DFT results

Compound  Space group  System  Theory  Remark  Result
trigonal ScGaS₃ (scandium gallium sulfide)  P31c  (10-12) surface plane  r2SCAN+rVV10  perhaps lowered by a distortion  surface energy γ 0.81 J/m²
trigonal CaBe₂As₂ (calcium beryllium arsenide)  P-3m1  -  r2SCAN with spin-orbit coupling  -  proportion of Rashba-type spin texture at the CB edge calculated with r²SCAN 0.00 %; valley splitting energy at the top of the valence band with the r2SCAN meta-GGA 0.000 meV
cubic MnRuIrSi (manganese ruthenium iridium silicide)  F-43m  (110) surface plane  r2SCAN  on (110), nearest to Ru  final-state energy for CH₄ dissociation onto adjacent sites (r2SCAN) 0.10 eV
monoclinic Zn₂ScTe₄ (zinc scandium telluride)  C2/m  -  r2SCAN+rVV10  -  mass per unit volume 5.57 g/cc; formation energy ΔEcp relative to the most competing phases 95 meV atom⁻¹; atomisation energy per atom 3.24 eV per atom; DOS(EF) 0.06 per eV per atom
MoTe2O7  P21/c  -  an optimally tuned hybrid (PBE-based, with a spin-orbit correction)  -  computed difference between the minimum direct gap and the fundamental gap with the optimally tuned hybrid functional 0.06 eV
HfSn2O6  Pmma  -  HSE06  -  computed energy band gap 3.14 eV
cubic Li₃GaF₆ (lithium gallium fluoride)  Ia-3  -  HSE06  -  computed energy band gap 9.12 eV
tetragonal Y₄GaZrS₄ (yttrium gallium zirconium sulfide)  I4/m  (001) surface plane  PBEsol  -  surface energy γ 0.81 J/m²
TmCo2Si2  I4/mmm  -  r2SCAN  -  average volume per atom 14.1 Å^3/atom
triclinic GdIn₇Se₂₀ (gadolinium indium selenide)  P1  -  r2SCAN+rVV10  -  shear modulus μ 9 GPa; Young's modulus 23 GPa
tetragonal CuNi₁₅Th₁₆N₃₂ (copper nickel thorium nitride)  I4/m  -  r2SCAN  -  magnetic moment per atom 0.00 Bohr magnetons per atom
orthorhombic K-Pt-Sn compound KPtSn  Pnma  -  r2SCAN  -  average volume per atom 24.4 Å^3/atom